Calculated properties

Mg3Se2Te in Imm2 by PBEsol → transverse speed of sound in a polycrystal 1.988 km/s, elastic Debye temperature 218.3 K
L10 PtV by PBEsol → transverse speed of sound in a polycrystal 3.255 km/s, elastic Debye temperature 449.6 K
Ir4LuLaB4N2 in Cmmm, #65 by HISS → transverse speed of sound in a polycrystal 2.905 km/s, elastic Debye temperature 420.4 K
AgYSSe in Cmm2, #35 by PBEsol → transverse speed of sound in a polycrystal 2.292 km/s, elastic Debye temperature 271.2 K
Hg5CdS4Se2 in P1, #1 by PET-OMat-S+D3(BJ) (machine-learned potential) → transverse speed of sound in a polycrystal 1.380 km/s, elastic Debye temperature 158.0 K
Bi2SrBaO2Se3 in Cm, #8 by PBEsol → transverse speed of sound in a polycrystal 1.814 km/s, elastic Debye temperature 205.9 K
ZnCo4V3 in R-3m, #166 by PBEsol → transverse speed of sound in a polycrystal 3.225 km/s, elastic Debye temperature 477.1 K
BiAl2Ga2Sb3 in C2, #5 by PET-MAD-S 1.6 (machine-learned potential) → transverse speed of sound in a polycrystal 2.234 km/s, elastic Debye temperature 238.3 K
PbHg3S3Te in Pmn2_1, #31 by PBEsol → transverse speed of sound in a polycrystal 1.035 km/s, elastic Debye temperature 115.8 K
In2CdSeTe3 in P1, #1 by PBEsol → transverse speed of sound in a polycrystal 1.569 km/s, elastic Debye temperature 162.1 K
CuZnSr3O5 in Imm2, #44 by PBEsol → transverse speed of sound in a polycrystal 3.220 km/s, elastic Debye temperature 443.4 K
CsRb3Te4 in Pm by PET-OMAD-S (machine-learned potential) → transverse speed of sound in a polycrystal 1.357 km/s, elastic Debye temperature 132.1 K
HfZr2Ti3Al6 in C2/m by PET-OMat-S (machine-learned potential) → transverse speed of sound in a polycrystal 3.350 km/s, elastic Debye temperature 425.5 K
Hf2SnSiO8 in C2/m, #12 by PBEsol → transverse speed of sound in a polycrystal 3.793 km/s, elastic Debye temperature 562.8 K
Ga3B2As4Sb in Imm2, #44 by PBEsol → transverse speed of sound in a polycrystal 3.026 km/s, elastic Debye temperature 370.7 K
Al3VZr2 in R-3m, #166 by HSE06 → transverse speed of sound in a polycrystal 4.449 km/s, elastic Debye temperature 558.1 K
Y3LaO in P4/mmm, #123 by PBEsol → transverse speed of sound in a polycrystal 2.477 km/s, elastic Debye temperature 283.1 K
GaPSSe3 in P1, #1 by PBEsol → transverse speed of sound in a polycrystal 1.879 km/s, elastic Debye temperature 213.0 K
Nb5TaAs2P4 in P1, #1 by PET-MAD-S 1.6 (machine-learned potential) → transverse speed of sound in a polycrystal 3.539 km/s, elastic Debye temperature 460.2 K
MgCdZn3O5 in Imm2 by PBEsol → transverse speed of sound in a polycrystal 2.486 km/s, elastic Debye temperature 359.5 K
Al8Au3Pt in Pm-3m, #221 by PET-MAD-S 1.6 (machine-learned potential) → transverse speed of sound in a polycrystal 2.231 km/s, elastic Debye temperature 284.6 K
YNa2SbO4 in P2/m, #10 by HSE06 → transverse speed of sound in a polycrystal 3.193 km/s, elastic Debye temperature 438.6 K
CsH2P in Cm, #8 by LDA → transverse speed of sound in a polycrystal 1.819 km/s, elastic Debye temperature 222.3 K
Mn2ZnGaGe2 in Cmcm by MACE-MPA-0 (machine-learned potential) → transverse speed of sound in a polycrystal 2.475 km/s, elastic Debye temperature 333.1 K